DFT results

Within PBEsol, anatase TiO2 with 1 Zn for Ti and 2 Ta for Ti in 16 formula units (lowest arrangement found, stress-free, space group P-4m2, the ideal anatase cell's axes a ≤ b, single domain at 0 K and fixed strain) (remark: the same calculation in r2SCAN+rVV10 missed its lab check) is found to have an average total (electronic + ionic) dielectric constant of 50.6, a static relative permittivity along the a axis of 63.0, a static εr along b of 63.0 and a static k value in the c direction of 25.9.
polar o-Hf0.5Zr0.5O2 co-doped on the cation sublattice with Sr (3.12%) and W (3.12%) (zero external stress, one special quasi-random Hf15Zr15SrWO64 cell, domain-wall-free switching with interchange of the spacer and polar layers) was studied in LDA (remark: the same calculation in r2SCAN+rVV10 missed its lab check; real films switch at far lower fields), where its intrinsic Ec from the steepest slope of the path (forward) equals 12.1 MV/cm and its homogeneous-switching coercive field from the path's steepest slope, backward equals 11.1 MV/cm.
A substitutional tin impurity at the hafnium site in hafnon (hafnium orthosilicate) (charge +1, spin 1/2, about C1 symmetry, nucleus: Hf with 8 O at 2.05 to 2.28 Å, 2.12 Å from the atom with the most spin) was studied in HSE06, where its net spin within the atom's Voronoi cell equals -0.013 electrons, its net p-electron spin within the atom's projector augmented-wave sphere equals -0.001 electrons and its d-orbital spin population in the atom's PAW sphere equals -0.012 electrons.
Within rev-vdW-DF2, the band of the antisymmetric Hf-O stretch of OH bonded to Hf (one mode per cell) at the reacting site before the step Hf-O-H* + Ti(OMe)4 → Hf-O-Ti(OMe)3* + MeOH (earlier: HfCl4 binds at O-H and loses Cl as HCl, then H2O replaces the grafted group's Cl with OH, releasing HCl (three times)) on hydroxylated (101) face of α-cristobalite SiO2 with 4.9 OH nm⁻² present as single silanols (1.6 nm² per periodic cell) (remark: such values missed their lab check in r2SCAN+rVV10; less sure, as it couples to atoms that were held) is found to have a band position (harmonic approximation) of 534 cm⁻¹.